Computed values

Task: estimate the r2SCAN+rVV10 result for aluminum- and tantalum-doped TiO2 anatase (4 Al and 4 Ta in place of titanium in 8 formula units) (lowest-energy config. found, stress = 0, SG P2/c, ideal anatase axes, a ≤ b) (remark: this method missed its lab check).
Answer: soft-mode frequency along a 310 cm-1, soft-mode frequency along b 310 cm-1, soft-mode frequency along c 367 cm-1, soft-mode share of the ionic permittivity along a 0.16, soft-mode share of the ionic permittivity along b 0.16 and soft-mode share of the ionic permittivity along c 0.50